Simulation summary

formula	symmetry	case	method	remark	result
CdMn$_{2}$ZnTe$_{4}$	R3m	+1.6% strain applied along the [11-20] axis	DFT-PBE	-	max. atomic spin moment m$_{s}$ 4.298 Bohr magnetons; E$_{strain}$ 0.964 meV/atom; uniaxial stress (+ tensile, − compressive) 0.604 GPa
NaSbBr4	-	sheet	AM05	-	average two-dimensional elastic modulus E$_{2D}$ 13.74 N/m
SnGeSi$_{4}$N$_{8}$	Pm	-	DFT-PBE	doubtful	formation energy per atom -0.60 eV/atom
LiCrS$_{2}$	C2/m	(001) biaxial strain, ε$_{∥}$ = +1.6%, ε$_{⊥}$ = 0	DFT-PBEsol	-	average nearest-neighbour interatomic distance 2.438 angstrom; d$_{min}$(S–first shell) 2.393 angstrom; longest S bond length in the first coordination shell 2.601 angstrom
GaAs	-	(001) biaxial strain, ε$_{∥}$ = +2%, ε$_{⊥}$ = 0	bond-order (force field)	-	E$_{strain}$ 9.378 meV/atom; direction-averaged in-plane stress σ$_{ip}$ (positive for tension) 3.181 GPa
Co$_{3}$Ni$_{2}$Si$_{10}$	C2/m	+2% strain applied along the [010] axis	DFT (r2SCAN)	-	N(E) within ~0.4 eV of E$_{F}$ 0.211 states/eV per atom
Mo$_{2}$SSe$_{2}$Te	P3m1	(0001) in-plane biaxial strain of +1%	rev-vdW-DF2	-	lattice constant a 3.357 angstrom; lattice constant c 13.01 angstrom; volumetric mass density 6.663 g/cc; average nearest-neighbour interatomic distance 2.542 angstrom; d$_{min}$(S–first shell) 2.447 angstrom; longest S bond length in the first coordination shell 2.447 angstrom
AuCu3In4	P2/m	-	DFT-PBEsol	doubtful	lattice constant a 5.091 angstrom; unit-cell parameter b 4.086 angstrom